Computed values

Calculations on Sn5MgTe6 (131) [C2/m, no. 12] (Te termination above MgSn5Te4, from the bulk band edges) with HSE06 hybrid DFT yield an electron affinity (EA) of 3.7 eV.

Calculations on Pr4Na2O2Cl9 (10-1) [P21/m, no. 11] (2 Cl termination above Cl, from the bulk band edges) with r2SCAN meta-GGA (remark: 4f levels left out) yield an electron affinity (EA) of 3.0 eV.